r2SCAN+rVV10 gives a free-standing (110) slab of nonpolar orthorhombic (Pbcn) ZrO2 with 4 cation layers (orientation given for a 5.0 × 5.6 × 5.2 Å bulk cell, each surface carrying 3 adsorbed H2O per 39 Å²) (remark: this method missed its lab check; the Pbcn crystal isn't quite a minimum; it may have no barrier to the lower form; only metastable) a surface energy (mean of both faces, relative to the crystal and free H2O at 0 K) of -0.31 J/m² and an energy change from the bare film (per H2O taken up, negative if favorable) of -1.603 eV. DD-RSH-CAM predicts that a germanium-on-tantalum substitution in B-Ta2O5 (remark: this charge state isn't settled) has a distance from the Ge atom to its nearest neighbour, O (charge +1) of 1.76 Å, a displacement of the Ge atom from the lattice site (charge +1) of 0.22 Å, a distance from the Ge atom to its nearest neighbour, O (charge 0) of 1.85 Å, a displacement of the Ge atom from the lattice site (charge 0) of 0.21 Å, a distance from the Ge atom to its nearest neighbour, O (charge -1) of 1.81 Å and a displacement of the Ge atom from the lattice site (charge -1) of 0.11 Å. r2SCAN+rVV10 predicts that ZrO2:Gd (Pca2₁, 6.25% cation-site substitution, 1.56% of O sites vacant for charge balance) (ε_xx = ε_yy = +2% referred to the polar phase's (111) plane, this phase's own lowest-energy orientation, one SQS realization, Zr30Gd2O63) (remark: not checked against measurements) has an energy relative to the polar Pca21 film of 0.0 meV per formula unit. ωB97M-V/SMD//B3LYP-D4 predicts that the aqueous cleavage of the Si-N bond of SiCl(OH)2-NHSiH3 (a cluster model of nitride with leftover Cl) by HF2⁻ (3 further explicit waters, etchant at 1 mol/L) (remark: this method missed its lab check) has an electronic energy of the reactant complex relative to the separated reactants of -54.4 kJ/mol and an electronic energy of the product complex relative to the separated reactants of -126.8 kJ/mol. r2SCAN + T-matrix and Boltzmann transport gives an oxygen interstitial defect in zincblende AlAs (space group #216) (neutral defects at 1e20 cm⁻³) (remark: this method missed its lab check; rough, as an atom is too loosely held to be harmonic) a lattice thermal conductivity at 300 K (free paths limited by boundaries to 20 nm) of 7.39 W/(m K), a lattice thermal conductivity at 300 K (free paths limited by boundaries to 100 nm) of 16.2 W/(m K) and a lattice thermal conductivity at 300 K (free paths limited by boundaries to 1000 nm) of 30.2 W/(m K). PBEsol (partly with r2SCAN force constants) + T-matrix and Boltzmann transport predicts that a hydrogen interstitial defect in ZB GaAs (defect charge -1, carrier-phonon scattering not included) (remark: the same calculation in r2SCAN missed its lab check on dopants that give free carriers; the defect's scattering is probably a little low; from a small supercell, whose images affect the defect strongly) has a lattice thermal conductivity at 300 K (1e17 defects/cm³) of 35.9 W/(m K), a lattice thermal conductivity at 300 K (1e18 defects/cm³) of 35.2 W/(m K), a lattice thermal conductivity at 300 K (1e19 defects/cm³) of 31.1 W/(m K), a lattice thermal conductivity at 300 K (1e20 defects/cm³) of 20.0 W/(m K) and a lattice thermal conductivity at 300 K (1e21 defects/cm³) of 8.81 W/(m K). DFT-PBEsol gives the Σ21 (4-21)[11-2] symmetric tilt grain boundary in bcc W (remark: the same calculation in r2SCAN missed its lab check) a grain boundary energy of 2.715 J/m². r2SCAN with HSE06 band edges gives a hydrogen interstitial defect in rhombohedral AlLaO3 (optimal growth conditions for doping, H at -0.71 eV on a chemical-potential scale where the pure element is 0) (remark: a lower state may be missing; not checked against measurements) a formation energy with Fermi level at valence band top (charge +1) of -0.86 eV, a formation energy with Fermi level at valence band top (charge -1) of 7.56 eV and a formation energy with Fermi level in mid gap of 1.80 eV. r2SCAN+rVV10 predicts that the etch step (*N)2SiF2 + HF(g) + NH3(g) → (*N)SiF3 + *NH + NH3(g) (HF breaking the Si-N back bond, with NH3 as the proton's relay; once the site has reacted with 1 HF) on NH2/NH-terminated β-Si3N4(10-10) (4.5 and 4.5 nm⁻², respectively) (surface area of 1.32 nm² per cell) (remark: the saddle covers only part of the step) has a zero-point correction to the activation barrier (from the adsorbed state) of -0.02 eV and a zero-point correction to the transition-state energy (relative to the separated reactants) of 0.14 eV. r2SCAN + dilute-defect thermodynamics predicts that Rh2Si (space group #62) (Si excess of 0.2 at.%) (remark: this method missed its lab check on diffusion in compounds) has an effective activation energy at 300 °C of diffusion by the Rh vacancy, formation plus migration (along c) of 2.05 eV, an effective activation energy at 300 °C of diffusion by the Si antisite-vacancy pair, formation plus migration (along c) of 1.44 eV, an effective activation energy at 300 °C of diffusion by the Rh interstitial, formation plus migration (along c) of 5.60 eV and an effective activation energy at 300 °C of diffusion by the Si interstitial, formation plus migration (along c) of 3.22 eV. r2SCAN+rVV10 predicts that the etch step (*Ge)(*Si)(*SiCl)SiCl + HCl(g) → (*Ge)(*SiCl)SiCl2 + *SiH (HCl breaking the Si-Si back bond; Ge in place of one of the site's Si neighbours) on Cl-terminated Si(100)-(2×1) (one Cl per dimer atom) (simulation cell of 1.18 nm²) has a Si-Cl distance at the transition state (a bond that the reaction forms) of 2.94 Å, a Si-H distance at the transition state (a bond that the reaction forms) of 1.69 Å, a Cl-H distance at the transition state (a bond that the reaction breaks) of 1.83 Å, a Si-Si distance at the transition state (a bond that the reaction breaks) of 2.72 Å and a lower bound on the transition state's imaginary frequency of 470 cm-1. harmonic transition-state theory on rev-vdW-DF2 predicts that the CH3* + O* → CH2* + OH* step on the (211) surface of Ir (remark: this method missed its lab check on barriers) has a log10 of the forward rate constant in s⁻¹ (200 °C, per site at unit coverages) of -1.5, a log10 of the forward rate constant in s⁻¹ (300 °C, per site at unit coverages) of 1.1, a log10 of the forward rate constant in s⁻¹ (400 °C, per site at unit coverages) of 3.0 and a log10 of the backward rate constant in s⁻¹ (300 °C, per site at unit coverages) of 0.0. transition-state theory on HSE06-D3(BJ)//r2SCAN+rVV10 predicts that the reaction O-[C4H12NSi]* + HfCp2Cl2 → O-Hf(C5H5)2Cl* + [C4H12NSi]Cl (HfCp2Cl2 = dichlorobis(cyclopentadienyl)hafnium) at a full inhibitor layer of bis(dimethylamino)dimethylsilane (bound by SiMe2(NMe2)2 + H* → SiC4H12N* + C2H7N; 2.1 per nm²) on amorphous SiO2 with 4.1×10¹⁴ OH/cm² (cell footprint 1.45 nm², gas pressure set to 10 Pa) (remark: not checked against measurements; a higher saddle may lie on the way; one patch of a glass that a learned potential made; the slab has a lower form; with estimated vibrations) has a log10 of the rate constant of the reaction from the adsorbed state in s⁻¹ (250 °C) of -20.4. HSE06 on r2SCAN geometries gives a Zn atom (bonded to 4 O; 3.67 Å from the defect) at interstitial H (charge +1; as a hydroxyl; nearest metals In at 2.6 Å, In at 2.8 Å, Ga at 2.8 Å, In at 2.9 Å and Ga at 3.1 Å) in amorphous multicomponent oxide with In, Ga and Zn cations in a mole ratio of 2:1:1 (remark: such values missed their lab check; a learned potential made the glass) a quadrupole coupling C_Q of ⁶⁷Zn of -21.0 MHz. ωB97M-V/SMD//B3LYP-D4 predicts that the second transition state in the aqueous cleavage of the Si-H bond of Si(SiH3)(OH)2-H (a cluster model of silicon) by HF (3 further explicit waters, etchant at 1 mol/L, associative path; at this point: Si-H breaks and H transfer) has a Si-H Wiberg bond order (bond to the leaving group) of 0.35, an intrinsic atomic orbital charge on the central Si of 1.46 e and an intrinsic atomic orbital charge on the leaving H of -0.27 e. DFT-r2SCAN predicts that the O atom (of those within 4 Å) whose 1s level changes most at interstitial H (charge -1) in low-density amorphous InGaZnO4 (5.24 g/cm³) (remark: such values missed their lab check; a learned potential made the glass; some sites aren't minima in HSE06; some sites include a lasting rearrangement of the glass; most sites probably have a lower form) has a size of the quadrupole coupling C_Q of ¹⁷O (mean over the 3 sites where it's bonded to 1 In and 2 Ga) of 5.10 MHz, a size of the quadrupole coupling C_Q of ¹⁷O (mean over the 4 sites where it's bonded to 1 In, 1 Ga and 1 Zn) of 4.22 MHz and a size of the quadrupole coupling C_Q of ¹⁷O (mean over the 3 sites where it's bonded to 1 In, 1 Ga and 2 Zn) of 3.16 MHz. DFT-HSE06 gives substitutional C on the Si site with added H near the SiO2/Si(001) interface (3.8 angstroms inside the silicon from interface 1) (remark: one site in one model; not checked against measurements) a passivation reaction energy (negative if exothermic) exchanging atoms with H2 molecules (Fermi level at mid-gap of Si) of 0.34 eV. r2SCAN+rVV10//rev-vdW-DF2 predicts that the reaction CH2CCHC(CH2)O* + O* → CH2C(O)CHCCH* + OH* on Mo(110) (remark: not checked against measurements) has a reaction energy (each species adsorbed separately) of 0.30 eV. HSE06-D3(BJ)//r2SCAN+rVV10 predicts that the reaction [C6H6N]* + MoCl5 → Cl* + [C6H6N]MoCl4 at a full inhibitor layer of aniline (bound by aniline + OH* → C6H6N* + H2O; 4.5 per nm²) on amorphous Al2O3 with 7.2×10¹⁴ OH/cm² (A = 1.11 nm² per cell) (remark: not checked against measurements; one patch of a glass that a learned potential made; the slab has a lower form) has a reaction energy (from the separated reactants to the separated products) of -0.53 eV. scalar-relativistic Hartree-Fock gives an isolated system of one neutral iron atom and one neutral rubidium atom (lowest-energy state found, with respect to the isolated atoms) (remark: not checked against measurements) an interaction energy (0.6 Å apart) of 891.1 eV, an interaction energy (0.7 Å apart) of 526.0 eV, an interaction energy (0.8 Å apart) of 311.0 eV, an interaction energy (0.9 Å apart) of 187.5 eV, an interaction energy (1 Å apart) of 119.5 eV and an interaction energy (1.1 Å apart) of 77.90 eV. HSE06 on r2SCAN geometries predicts that an O atom (bonded to 3 Ga at 1.89 to 1.91 Å) in amorphous multicomponent oxide with In, Ga and Zn cations in a mole ratio of 1:3:6 (defect-free, melt-quenched sample 4) (remark: such values missed their lab check; a learned potential made the glass) has a quadrupole coupling C_Q of ¹⁷O of 5.91 MHz. scalar-relativistic r2SCAN predicts that an isolated system of one neutral selenium atom and one neutral palladium atom (screened-to-unscreened ratio of the internuclear potential, for the lowest state found) (remark: not checked against measurements; the basis may hold a barely bound electron too tightly) has a screening function (0.35 Å apart) of 0.0999. transition-state theory on r2SCAN+rVV10 gives tetrakis(dimethylamido)titanium adsorbed on a full inhibitor layer of acetic acid (bound by AcOH + OH* → C2H3O2* + H2O; 4.1 per nm²) on amorphous TiO2 with 4.1×10¹⁴ OH/cm² (A = 1.46 nm² per cell) (remark: not checked against measurements; one patch of a glass that a learned potential made; with estimated vibrations) a log10 of the prefactor of molecular desorption in s⁻¹ (250 °C) of 18.8. RPBE on r2SCAN geometries gives platinum in place of an tungsten atom in amorphous W2N (sample mean, one value per site) (remark: not checked against measurements; a learned potential made the glass; some hops end in hardly any well; sites were chosen for an easy hop of the host's atom) a barrier to hop into a neighbouring W vacancy of 1.05 eV. LAK on r2SCAN geometries predicts that an O atom (bonded to 1 In and 3 Zn; 3.78 Å from the defect) at an O vacancy (charge +2; the missing O was bonded to 2 In and 2 Zn; nearest metals Zn at 2.3 Å, In at 2.4 Å, Zn at 2.5 Å, In at 2.6 Å and Zn at 3.0 Å) in amorphous multicomponent oxide with In, Ga and Zn cations in a mole ratio of 5:1:6 (remark: such values missed their lab check; a learned potential made the glass) has a quadrupole coupling C_Q of ¹⁷O of -1.49 MHz. RPBE ΔSCF on r2SCAN+rVV10 geometries predicts that an O atom (bonded to Mo, and to 3 Co of the surface) of intact adsorbed MoO2Cl2 on adsorbate-free Co(0001) (1.19 nm⁻² coverage) (remark: its lab check passed, but had no case like this; partly dissociated, with a bond stretched by over 18%; at best metastable, as a reacted form is lower) has a core-level O 1s binding energy (from the Fermi level, calibrated to one measured line) of 530.53 eV. rev-vdW-DF2 gives conversion of the ring species cyclo[CH2CH2CH2CH2CH2CH2CH2CH]* to cyclo[CH2CH2CH2CH2CH2CH2CHCH]* with release of H* onto Al/Ir-terminated IrAl(110) (remark: not checked against measurements) a reaction energy (each species adsorbed separately) of -0.76 eV. B2GP-PLYP-D3(BJ)//ωB97X-D3(BJ) predicts that the gas-phase dissociative ionization e⁻ + SiFI3 → SiI3 + F⁺ + 2 e⁻ (remark: not checked against measurements) has a thermochemical threshold energy at 0 K of 23.41 eV. LAK predicts that Ni12Lu2As7 (space group #174) (cell and coordinates from the r²SCAN meta-GGA) has a product ρλ of resistivity and mean free path (constant mean free path, along a) of 52.6 ×10⁻¹⁶ Ω m², a product ρλ of resistivity and mean free path (constant mean free path, along c) of 13.9 ×10⁻¹⁶ Ω m² and a product ρλ of resistivity and mean free path (constant mean free path, from the conductivity's mean over directions) of 27.3 ×10⁻¹⁶ Ω m². DFT (LDA) gives rutile TiO2 with 1 N for O and 1 interstitial H in 8 formula units (lowest arrangement found, stress-free, space group Cm, the ideal rutile cell's axes a ≤ b, single domain at 0 K and fixed strain) (remark: the same calculation in r2SCAN+rVV10 missed its lab check; undoped rutile TiO2 comes out much too soft) a permittivity between fields of ±1 MV/cm (along c) of 226, a polarization induced by 1 MV/cm (along c) of 19.90 μC/cm² and an energy density stored at 1 MV/cm (along c) of 9.56 J/cm³. DFT-HSE06 gives V_O with added N near the a-Al2O3/a-InGa3Zn2O8 interface (0.8 Å into the a-InGa3Zn2O8 from interface 2) (remark: one site in one model) a net spin moment (charge state +3) of 0.00 μB, a length of the N atom's shortest bond, to O (charge state +3) of 1.206 Å and an intrinsic atomic orbital (IAO) charge of the N atom (charge state +3) of -0.05 e. RPBE gives a pseudomorphic Os film on W(110) (remark: the same calculation in r2SCAN+rVV10 missed its lab check on wetting) an energy per atom to add monolayer 1 from the unstrained bulk metal (negative if it wets) of 0.06 eV, an energy per atom to add monolayer 2 from the unstrained bulk metal of 0.59 eV, an energy per atom to add monolayer 3 from the unstrained bulk metal of 0.41 eV, a change in surface energy from the first monolayer, against the bulk metal of 0.14 J/m², a binding energy per atom of the first monolayer against free atoms (positive if bound) of 7.53 eV and an energy per atom to bury the first monolayer under the substrate's top layer of 0.58 eV.